Computed values

According to PBEsol on HSE06 geometries, the Mn–B complex (Mn_i–B_Si) in Si (charge +1, spin 5/2, about C3v symmetry, nucleus: Si with 4 Si at 2.36 to 2.42 Å and 1 Mn at 2.82 Å, 2.82 Å from the atom with the most spin, mean of 3 alike) (remark: the isotropic part lacks core polarization) has an A_iso(²⁹Si) of -4.16 MHz and a ²⁹Si anisotropic HFCC A_aniso (A∥ = A_iso + 2A_aniso) of -1.07 MHz.
According to r²SCAN ΔSCF on HSE06 geometries, an O atom (bonded to 2 Si at 1.61 to 1.63 Å with an angle of 143°; 4.8 Å from the defect's centre; 3.2 Å into the amorphous SiO2 from the interface at the Ga face (0001) of GaN) at an O vacancy (charge 0; 1.2 Å into the amorphous SiO2 from the interface at the Ga face (0001) of GaN) in a stack of SiO2/GaN system (polar GaN orientations) (remark: atoms' shifts narrowly missed their lab check; one small model of the interface) has a ΔBE (O 1s, same atom, with defect minus without) of 0.05 eV.
At the r2SCAN level, a Ga atom (neighbours O at 1.83, 1.85 and 1.89 Å; H at 1.57 Å; nearest metal Ga at 3.00 Å; 1.57 Å from the defect) at an O vacancy holding one H (charge +1; as H on metal; the missing O was bonded to 2 Ga and 2 Zn; nearest metals Ga at 1.8 Å, Zn at 2.1 Å, Ga at 2.4 Å, Zn at 2.6 Å and Ga at 3.4 Å) in amorphous gallium zinc oxide with an atomic Ga:Zn ratio of 2:1 (remark: not checked against measurements; a learned potential made the glass; without the cell's charged background, about 0.2 eV higher per unit of positive charge; with the core hole its sign may differ) shows an initial-state gallium 1s core-electron binding energy minus its mean value in the film without defects of 0.11 eV and an initial-state Ga 1s core-level binding energy shift relative to the same atom in the defect-free structure of 0.09 eV.
At the HSE06 level, the H–Mg complex (H_i–Mg_Ga) in monoclinic Ga2O3 (charge-state-specific ground-state geometry) (remark: the supercell may bias an open shell's anisotropy; not checked against measurements) shows a ∂E^f/∂ε_biax, (001) plane, tensile ε > 0, q = +1, EF = VBM of -103 meV/% and a slope of defect formation energy vs. tensile strain, uniaxial stress along [100], charge +1, Fermi level at the valence band edge of -40 meV/%.
According to HSE06 on r²SCAN geometries, SnO2 (P42/mnm) with Bi on 4.17% of the Sn sites (1.1×10²¹ cm⁻³) (periodic array of neutral dopants, at the undoped r2SCAN lattice, no spin-orbit coupling) (remark: not checked against measurements) has a magnetic moment per impurity atom of 1 μ_B, a Bi local moment of 0.30 μ_B and a contribution of Bi's neighbours to the magnetic moment of 0.60 μ_B.
According to transition-state theory on HSE06-D3(BJ)//r²SCAN+rVV10, the reaction O-H* + HfCpCl3 → O-HfCl3* + CpH (HfCpCl3 = trichloro(cyclopentadienyl)hafnium) on amorphous HfO2 with 6.7 OH per nm² (1.19 nm² cell, gas at 10 Pa) (remark: r2SCAN+rVV10 missed its lab check on sticking probabilities; one patch of a glass that a learned potential made) has a log10 of the net rate per site in s⁻¹ at 150 °C, ignoring competing reactions of 0.5, a log10 of the net rate per site in s⁻¹ at 250 °C, ignoring competing reactions of 2.9, a log10 of the net rate per site in s⁻¹ at 350 °C, ignoring competing reactions of 3.9 and a log10 of the net rate per site in s⁻¹ at 450 °C, ignoring competing reactions of 4.0.
At the harmonic transition-state theory on rev-vdW-DF2 level, the loss of one O atom from adsorbed HCO to the Rh(111) surface, leaving CH* and O*, at an oxygen precoverage of 7.9 atoms per nm² (simulation cell of 1.01 nm² in the surface plane) (remark: this method missed its lab check on clean surfaces' barriers; the layer rearranges into a higher form than its reference, and a lower one may exist; the search may have missed a lower arrangement of the layer) shows a log10 of the forward rate constant in s⁻¹ at 200 °C of -7.0, a log10 of the forward rate constant in s⁻¹ at 300 °C of -3.6, a log10 of the forward rate constant in s⁻¹ at 400 °C of -1.2 and a log10 kb (s⁻¹ per site, unit coverages) at 300 °C of 2.2.
According to HSE06 on r²SCAN+rVV10 geometries, monolayer H-MoTe2 on a polar monolayer of CuInP2S6 (√3×√3 on 1×1 cells, rotated by 30°, the polar layer strained to fit, the polar layer's dipole towards H-MoTe2, which lies on its side with the Cu) (remark: not checked against measurements) has a valence band maximum relative to the vacuum above (at Γ in the supercell's folded zone) of -5.224 eV, a VBM weight on layer 1 from the bottom of 0.00 %, a VBM weight on layer 2 from the bottom of 100 %, a CBM at Γ of the folded supercell Brillouin zone, referenced to the top vacuum level of -3.686 eV, a layer-resolved CBM weight (layer 1, numbered bottom to top) of 0.00 % and a layer-resolved CBM weight (layer 2, numbered bottom to top) of 100 %.